## Pd2CuSn (space group P4/mmm), neutral Sn-on-Pd antisite, 32-atom cell, from the pure elements
OFR2 results
remark: doubtful: it includes the strain energy of another functional's geometry
defect formation energy: 1.79 eV

## Hf1 Se2 Sn1 Te2(010) (space group C2/m, monoclinic), 7.7 Å film
GGA-PBEsol results
electron affinity χ: 5.15 eV

## Ag4 Mg5 Pd1 (space group P4/mmm, tetragonal)
SOGGA results
calculated electronic band gap: 0.00 eV

## Cs2 F4 H2 Si1(010) (space group C2/m, monoclinic), 8.8 Å film
HSE06 results
calculated lowest direct band-gap energy E$_{dir}$: 5.083 eV